Simulation summary

Formula	Case	Method	Remark	E_rel w.r.t. monoclinic P21/c bulk and H2O(g) at 0 K [meV per cation]	Energy relative to the most stable structure found for this film [meV per cation]
vacuum-separated Hf0.5Zr0.5O2 (110) slab containing 4 cation planes and constructed from the nonpolar orthorhombic structure (space group Pbcn)	Miller indices referred to a 5.0 × 5.7 × 5.2 Å cell, alternating Hf and Zr planes, 3 H2O adsorbed per 39 Å² cell on each surface	r²SCAN+rVV10	not checked against measurements; it may have no barrier to the lower form; only metastable	50.6	24